1. unsupported (001) nanosheet comprising 6 cationic layers of m-Hf$_{0.5}$Zr$_{0.5}$O$_2$ (P21/c), Hf and Zr alternating by plane, 2×1 in-plane cell, bare surfaces, substitutional Zn on Hf (1) and O vacancies (1) per 53 Å² cell, dopants in the outermost cation layer at the face with the lower undoped vacuum level: LDA on r2SCAN+rVV10 geometries (remark: the same calculation in r2SCAN+rVV10 missed its lab check) segregation energy relative to the film midplane, with E$_{seg}$ < 0 meaning segregation is favourable -2.015 eV per Zn